YGaN₂ (P-4m2, tetragonal) (-2% biaxial strain in the (001) plane) was studied in DFT (PBEsol), where its longitudinal speed of sound in a polycrystal equals 5.774 km/s, its transverse speed of sound in a polycrystal equals 2.191 km/s and its elastic Debye temperature equals 305.3 K.

Within DFT (PBEsol), ordered LiMg₀.₂₅Zn₀.₇₅As (P-43m, cubic) is found to have a longitudinal speed of sound in a polycrystal of 5.108 km/s, a transverse speed of sound in a polycrystal of 3.104 km/s and an elastic Debye temperature of 392.7 K.

Within DFT (PBEsol), L12 HfAl₃ is found to have a longitudinal speed of sound in a polycrystal of 5.595 km/s, a transverse speed of sound in a polycrystal of 3.260 km/s and an elastic Debye temperature of 421.4 K.

Within DFT (PBEsol), AlInN2 (Cm) is found to have a longitudinal speed of sound in a polycrystal of 6.994 km/s, a transverse speed of sound in a polycrystal of 3.778 km/s and an elastic Debye temperature of 536.6 K.

zinc-blende HgTe was studied in DFT (PBEsol), where its longitudinal speed of sound in a polycrystal equals 2.780 km/s, its transverse speed of sound in a polycrystal equals 1.337 km/s and its elastic Debye temperature equals 137.4 K. When it is measured, the longitudinal speed of sound is 2.76 km/s (298 K) and the Debye temperature is 141.5 K.

ZrSc₂B₆ (R-3m, rhombohedral) was studied in DFT (PBEsol), where its longitudinal speed of sound in a polycrystal equals 10.57 km/s, its transverse speed of sound in a polycrystal equals 6.943 km/s and its elastic Debye temperature equals 1053 K.

antifluorite Na₂Se was studied in PET-OMAD-S (machine-learned potential), where its longitudinal speed of sound in a polycrystal equals 3.963 km/s, its transverse speed of sound in a polycrystal equals 2.282 km/s and its elastic Debye temperature equals 254.7 K.

Within DFT (PBEsol), zinc-blende AlP (F-43m) (+3.6% shear strain between [110] and [001]) is found to have a longitudinal speed of sound in a polycrystal of 7.923 km/s, a transverse speed of sound in a polycrystal of 4.421 km/s and an elastic Debye temperature of 536.0 K. In experiments on unstrained AlP (F-43m), the Debye temperature is 687 K (300 K).

Within r2SCAN meta-GGA, W2PdB2 (Immm) is found to have a longitudinal speed of sound in a polycrystal of 5.797 km/s, a transverse speed of sound in a polycrystal of 3.029 km/s and an elastic Debye temperature of 449.4 K.

Within DFT (PBEsol), hexagonal close-packed K is found to have a longitudinal speed of sound in a polycrystal of 2.451 km/s, a transverse speed of sound in a polycrystal of 1.210 km/s and an elastic Debye temperature of 97.68 K. Experiment gives K (Im-3m) a longitudinal speed of sound of 2600 m/s and a Debye temperature of 89.4 K (value at absolute zero). Experiment gives K (bcc, Im-3m) a transverse speed of sound of 1230 m/s.

RbNa3Br4 (Pm-3m) was studied in DFT (PBEsol), where its longitudinal speed of sound in a polycrystal equals 3.151 km/s, its transverse speed of sound in a polycrystal equals 1.746 km/s and its elastic Debye temperature equals 185.0 K.

half-Heusler LiCdN was studied in DFT (PBEsol), where its longitudinal speed of sound in a polycrystal equals 4.846 km/s, its transverse speed of sound in a polycrystal equals 2.271 km/s and its elastic Debye temperature equals 328.1 K.

SrPbW₂O₈ (I-4, tetragonal) was studied in DFT (PBEsol), where its longitudinal speed of sound in a polycrystal equals 3.860 km/s, its transverse speed of sound in a polycrystal equals 1.953 km/s and its elastic Debye temperature equals 266.3 K.

Al₃P₂As (Imm2, orthorhombic) was studied in DFT-LDA, where its longitudinal speed of sound in a polycrystal equals 7.101 km/s, its transverse speed of sound in a polycrystal equals 4.026 km/s and its elastic Debye temperature equals 485.0 K.

β-Li₃Sb (-0.75% uniaxial strain along [111]) was studied in DFT (PBEsol), where its longitudinal speed of sound in a polycrystal equals 4.553 km/s, its transverse speed of sound in a polycrystal equals 2.845 km/s and its elastic Debye temperature equals 363.2 K.

Ta₂VB₆ (R-3m, rhombohedral) was studied in DFT (PBE), where its longitudinal speed of sound in a polycrystal equals 7.580 km/s, its transverse speed of sound in a polycrystal equals 4.566 km/s and its elastic Debye temperature equals 726.6 K.

Within PET-OMAD-S (machine-learned potential), fcc Pb is found to have a longitudinal speed of sound in a polycrystal of 2.083 km/s, a transverse speed of sound in a polycrystal of 0.840 km/s and an elastic Debye temperature of 91.09 K. In experiments on Pb (Fm-3m), the longitudinal speed of sound is 2160 m/s (rolled), the transverse speed of sound is 700 m/s (rolled) and the Debye temperature is 105 K (fcc).

Within DFT (PBEsol), InP (-1% biaxial strain in the (001) plane) is found to have a longitudinal speed of sound in a polycrystal of 4.828 km/s, a transverse speed of sound in a polycrystal of 2.580 km/s and an elastic Debye temperature of 292.6 K. Experimentally, unstrained InP (F-43m) has a transverse speed of sound of 3.08 km/s and a Debye temperature of 322 K (referred to 0 K). Experimentally, unstrained InP (zincblende, F-43m) has a longitudinal speed of sound of 5.13 km/s (300 K).

Within PET-MAD-S 1.6 (machine-learned potential), CsCl-type ZrRu is found to have a longitudinal speed of sound in a polycrystal of 4.944 km/s, a transverse speed of sound in a polycrystal of 2.603 km/s and an elastic Debye temperature of 333.9 K.

Within PET-OMAD-S (machine-learned potential), L12 NbZn₃ (Pm-3m, cubic) is found to have a longitudinal speed of sound in a polycrystal of 5.268 km/s, a transverse speed of sound in a polycrystal of 2.935 km/s and an elastic Debye temperature of 398.3 K.

layered LiRhO2 (R-3m) (+1.6% uniaxial strain along [11-20]) was studied in DFT (PBEsol), where its longitudinal speed of sound in a polycrystal equals 5.579 km/s, its transverse speed of sound in a polycrystal equals 2.846 km/s and its elastic Debye temperature equals 450.0 K.

Al5BN6 (P31m) was studied in PET-OMAD-S (machine-learned potential), where its longitudinal speed of sound in a polycrystal equals 10.94 km/s, its transverse speed of sound in a polycrystal equals 6.392 km/s and its elastic Debye temperature equals 992.8 K.

Within PET-OMAD-S (machine-learned potential), γ-VH₂ (Fm-3m, cubic) is found to have a longitudinal speed of sound in a polycrystal of 6.779 km/s, a transverse speed of sound in a polycrystal of 2.971 km/s and an elastic Debye temperature of 549.3 K.

Within DFT (PBEsol), ordered Zr₀.₅Ti₀.₅C (P4/mmm, tetragonal) is found to have a longitudinal speed of sound in a polycrystal of 8.967 km/s, a transverse speed of sound in a polycrystal of 5.436 km/s and an elastic Debye temperature of 793.9 K.